With rev-vdW-DF2, we obtain for Rh4Cu (No. 87) a density of states within about 0.2 eV of the Fermi level of 1.161 states/eV per atom.
Calculations on Ni2AuAgSn4(010) surface (No. 12) (10.2 Å slab) with r²SCAN+rVV10 yield a density of states within about 0.2 eV of the Fermi level of 0.561 states/eV per atom.
Calculations on a (10-10) film of MgScCu2 (about 11 Å thick (on the ordered crystal's own axes), with Ag for the outermost Cu) with DFT (PBEsol) yield a density of states within about 0.2 eV of the Fermi level of 0.757 states/eV per atom.
Calculations on a (100) surface slab of Zr2Ge (t ≈ 10 Å, outermost Zr atoms replaced with Hf) with r2SCAN meta-GGA yield a density of states within about 0.2 eV of the Fermi level of 1.007 states/eV per atom.